Calculated properties

* CdAs2 (space group I4_122, no. 98), Pt_{As} defect, 1 in every 16 substituted: r2SCAN+D3(BJ)-ATM substitution energy 1.54 eV
* ordered Ba2SiTe3.5S0.5 (space group Pm, no. 6): PBEsol conduction-band effective mass 0.47 m_e
* TiNbAu8 (space group P4/m, no. 83): LDA (remark: doubtful: it includes the strain energy of another functional's geometry) ΔH_mix relative to TiAu4 (I4/m) and NbAu4 (I4/m) 5.471 meV atom⁻¹
* Ti5Ni3 (space group P4/mmm, no. 123): SOGGA (remark: doubtful: it includes the strain energy of another functional's geometry) ΔHf -0.30 eV per atom
* TaCo3(0001) surface (space group P6_3/mmc, no. 194), 6.2 Å thick: HSE03 (remark: doubtful: it includes the strain energy of another functional's geometry) E_surf 1.24 J/m²
* Ti2Sn, (10-10)-cut slab, thickness ~8 Å, Pb replacing the outermost Sn atoms: PBEsol vacuum work function 4.17 eV
* Sr2Ag4SbAs3 (space group P-4m2), neutral Sb interstitial, 30-atom cell, from the pure elements: r²SCAN E_form 1.84 eV
* CaPdPtGe2(100) surface (space group P4/nmm, no. 129), 4.3 Å thick: r²SCAN E_surf 0.99 J/m²
* ZrTiV2N4 (space group R-3m): OFR2 average DOS within approximately ±0.4 eV of the Fermi level 0.653 states/eV per atom
* ordered W0.4Mo0.6N (space group P-6m2, no. 187), P_{N} defect (site 1 of 3), 20% P doping: r²SCAN average DOS within approximately ±0.4 eV of the Fermi level 0.570 states/eV per atom
* C15 ZrCo2, La_{Zr} defect, 1 in every 8 substituted: optB88-vdW (remark: doubtful: it includes the strain energy of another functional's geometry) substitution energy 1.65 eV
* Ba3AuGa (space group Fmmm, no. 69), neutral Vac_{Ba} defect (4-fold site), 30 atoms per supercell, pure elements as reference: PBEsol E_form 1.23 eV
* PH4I (space group P4/nmm, no. 129), nanosheet, 1 monolayer: LDA ionisation energy 6.34 eV
* ZrCrB (space group P4/nmm): PBEsol+DMFT long-time d-shell moment in the paramagnet (maximum over sites) 0.081 Bohr magnetons, max. d-shell μ_inst 1.870 Bohr magnetons, quasiparticle mass renormalisation 1.083
* Ir3RhAl4 (space group I4/mmm, no. 139): r²SCAN unit-cell edge length a 4.228 Å, c lattice constant 11.96 Å
* Ba4As2O(100) surface (space group I4mm, no. 107), 5.1 Å thick: r²SCAN ⟨dNN⟩ 2.818 Å, film thickness measured between the outermost atomic centers 4.620 Å, minimum atomic pair distance r_min 2.529 Å
* Ru2PtAg (space group Cm, no. 8): PBEsol average DOS within approximately ±0.4 eV of the Fermi level 0.868 states/eV per atom
* ordered Ga0.8Al0.2P0.8As0.2 (space group I-4m2, no. 119): r2SCAN+D3(BJ) theoretical Eg 1.73 eV
* NbAu2 (space group Cmcm, no. 63), Cu_{Au} defect, 1 in every 24 substituted: r2SCAN+SOC (remark: doubtful: it includes the strain energy of another functional's geometry) substitution energy 0.47 eV
* KLi2LuSb2 (space group P-3m1, no. 164), Mg_{Li} defect, 1 in every 18 substituted: r2SCAN+D3(BJ)-ATM+SOC substitution energy 1.25 eV
* ordered ZrIn0.5Al0.5 (space group Pmmm, no. 47): PET-OMat-S (machine-learned potential) G_VRH 43.15 GPa, E_Hill 112.4 GPa, ν (Hill average) 0.303, isotropic aggregate VP 4.853 km s⁻¹, polycrystalline transverse sound velocity 2.581 km s⁻¹, Debye temperature from elastic constants 312.3 K
* Ta2Nb2TiC5 (space group R3m, no. 160), neutral Vac_{C} defect (next to 3 Nb and 3 Ti), 40 atoms per supercell, pure elements as reference: SevenNet-l3i5 (machine-learned potential) E_form 0.50 eV
* Nb3WSe8, neutral Se vacancy (site 3 of 4) in a sheet, 36-atom cell: r²SCAN vertical height h between the lowest and highest atoms 3.454 Å, average outward breathing displacement of the defect's nearest neighbours 0.236 Å, max. displacement of host atoms 0.595 Å
* Ta2PtAl3 (space group R-3m, no. 166), neutral Pt_{Ta} defect, 24 atoms per supercell, pure elements as reference: r²SCAN E_form 0.68 eV